[PET-OMat-S (machine-learned potential)] CeNiSi (P63/mmc): shear modulus (VRH average) = 31.89 GPa, modulus of elasticity (Hill average) = 86.37 GPa, elastic modulus C11 = 155.9 GPa, elastic modulus C12 = 100.5 GPa, elastic modulus C13 = 70.82 GPa, elastic modulus C33 = 115.4 GPa
[r2SCANh] MgCdZn2S4 (I-42m), +2.25% biaxial strain in the (001) plane, other dimensions held: computed direct band gap = 3.006 eV
[MACE-MPA-0 (machine-learned potential)] Mg4RbP3 (R-3m, No. 166): elastic modulus C44 = 20.14 GPa, Poisson's ratio (Hill) = 0.277, polycrystalline longitudinal elastic wave velocity v_l = 5.661 km/s, transverse acoustic velocity v_T in polycrystalline form = 3.146 km/s, Debye temperature Θ_D from the average sound velocity = 362.1 K
[HSE] HfS2 (R-3m, No. 166): computed direct band gap = 2.756 eV
[GGA-PBEsol] Ga2In2PAs3 (F-43m, No. 216): heat of formation = -0.23 eV atom⁻¹
[PET-OMAD-S+D3(BJ) (machine-learned potential)] C2H3N (P21/c, No. 14), P = 3 GPa: lowest optical-branch frequency at the BZ center (negative for an imaginary mode) = 77.99 cm⁻¹
[r²SCAN] GaY3Se2 (Immm, No. 71), P = 6 GPa: density of states N(E) averaged over approximately E_F ± 0.2 eV = 0.191 states/eV per atom
[BLYP] PbGe3 (P-4m2, No. 115), (110) biaxial strain, ε = +0.5%: density of states N(E) averaged over approximately E_F ± 0.2 eV = 0.201 states/eV per atom, average electron speed at the Fermi level = 5.781 10⁵ m/s, total energy per atom referenced to zero strain = 0.286 meV atom⁻¹, mean in-plane normal stress in the tension-positive convention = 0.273 GPa